First-principles data

crystal	case	method	remark	log10 of the forward rate constant from the adsorbed state (s⁻¹) at 250 °C
amorphous HfO2 with 6.7 OH per 100 Å² of surface	reaction [C6H4N3]* + Hf(NMe2)4 → NMe2* + [C6H4N3]Hf(NMe2)3* (Hf(NMe2)4 = tetrakis(dimethylamido)hafnium) at a full inhibitor layer of benzotriazole (bound by benzotriazole + OH* → C6H4N3* + H2O; 4.2 per nm²), less one molecule per cell,, 1.19 nm² supercell, gas pressure 10 Pa	transition-state theory on ωB97M-V//r2SCAN+rVV10	not checked against measurements; from a constrained structure, not a true saddle; one patch of a glass that a learned potential made; the top is only an upper limit; the top may be a constrained point on the way into the layer; the top of the way in, as none of the reaction's own was located; with estimated vibrations	0.0
Ru (0001), bare	reaction [C4H12O3Si]* + Ru(tmm)(CO)3 → [C4H12O3Si]Ru(tmm)(CO)2* + CO (Ru(tmm)(CO)3 = tricarbonyl(trimethylenemethane)ruthenium) at a full inhibitor layer of butyltrihydroxysilane (bound by Si(nBu)(OH)3 → SiC4H11O3* + ½ H2; 5.1 per nm²), 1.57 nm² supercell, gas pressure 10 Pa	transition-state theory on rev-vdW-DF2//r2SCAN+rVV10	not checked against measurements; from a constrained structure, not a true saddle; with estimated vibrations	-34.5
amorphous Al2O3 with 7.2 OH per 100 Å² of surface	reaction O-H* + Ru(EtCp)(dmpd) → O-Ru(dmpd)* + EtCpH (Ru(EtCp)(dmpd) = (2,4-dimethylpentadienyl)(ethylcyclopentadienyl)ruthenium), 1.11 nm² supercell, gas pressure 10 Pa	transition-state theory on optB88-vdW//r2SCAN+rVV10	r2SCAN+rVV10 missed its lab check on sticking probabilities; crowded by its periodic images; one patch of a glass that a learned potential made; the slab has a lower form	-1.7
Pt (111), bare	reaction Ru(acac)2(CO)2 → Ru(acac)(CO)2* + acac* (Ru(acac)2(CO)2 = bis(acetylacetonato)dicarbonylruthenium), 1.67 nm² supercell, gas pressure 10 Pa	transition-state theory on optB88-vdW//r2SCAN+rVV10	r2SCAN+rVV10 missed its lab check on sticking probabilities; a higher saddle may lie on the way; its electronic state is in doubt; the adsorbed molecule has a nearly broken bond; the saddle may be that of another motion; with estimated vibrations	4.9